First-principles data

SrMgCd2Zn2 in P-3m1 by r2SCAN+rVV10 => calculated band gap 0.00 eV
GaN in R3m, (0001) biaxial strain, ε = +0.8% by DFT-r2SCAN => strain normal to the (0001) plane -0.353 %
RuCuBi2O6 in R3 by SevenNet-l3i5 (machine-learned potential) (remark: not the ground state) => energy of formation -0.95 eV/atom
Be2PN3 in Cmc2_1 by optB86b-vdW => mean electron mass 0.58 m_e
NiCu3Ag2 in P-3m1 by DFT-PBEsol => lowest optical phonon at the zone centre (negative if imaginary) 50.37 cm⁻¹
LaFI2 in P63/mmc by rVV10 (remark: without LO-TO splitting) => top optical phonon 262 cm-1
2H-WSe2 in P6_3/mmc, external pressure of 3 GPa by DD-r2SCANH => calculated band gap 1.23 eV; vs measured: WSe2 (P63/mmc) at ambient pressure: band gap = 1.22 eV (indirect)
PdPt2As2 in R-3m by DFT-HSE06 => energy of formation -0.47 eV/atom